Calculations on a free-standing (101) film of 6 cation layers cut from tetragonal (P42/nmc) HfO2 (indexed on a 3.6 × 3.6 × 5.2 Å cell, bare, doped with 1 La for Hf and 1 F for O per 45 Å² cell, dopants in the middle layers) with r2SCAN on r2SCAN+rVV10 geometries (remark: not checked against measurements; the doped film is only metastable) yield a solution energy (taking up hexagonal La2O3 and HF and giving off monoclinic HfO2 and H2O) of -0.697 eV per La and a magnitude of the dopant-induced change in the vacuum potential step across the slab of 0.29 eV. With PBEsol on r2SCAN+rVV10 geometries, we obtain for a free-standing (100) film of 6 cation layers cut from polar orthorhombic (Pca21) Hf0.5Zr0.5O2 (polar axis c, Hf and Zr in alternate planes, 1×2 cell, bare, doped with 2 La for Hf and 1 O vacancy per 51 Å² cell, dopants in the outermost cation layer at the face with the lower vacuum level before doping) (remark: not checked against measurements; the doped film is only metastable) a La dopant formation energy with hexagonal La2O3 as source and monoclinic HfO2 as sink of -0.473 eV per La and a change in vacuum level difference upon doping (initially higher-E_vac face minus initially lower-E_vac face) of 1.83 eV.